Compound, Symmetry, Case, Theory, net magnetization [μB/atom]
Co2NiCu3, P3m1, "(11-20) surface, 3.7 Å film", DFT-r2SCAN, 0.80
tetragonal Cs1 Gd1 Te4, "P4/nbm, No. 125", "(100)-oriented surface, 10.2 Å film", DFT-PBEsol, 1.17